Simulation summary

1. cubic Li-Ag-Sn compound Li₂AgSn in Fm-3m: PET-MAD-S 1.6 (machine-learned potential) Voigt–Reuss–Hill shear modulus 18.60 GPa, Hill-averaged Young's modulus 48.20 GPa, elastic tensor component C11 44.70 GPa, elastic tensor component C12 36.52 GPa, elastic tensor component C44 44.31 GPa, ν (Hill average) 0.295
2. trigonal ordered AlSe₀.₇₅S₀.₂₅ in P3m1: PBE+D3(BJ) (remark: without LO-TO splitting) highest optical phonon frequency at Γ 471 1/cm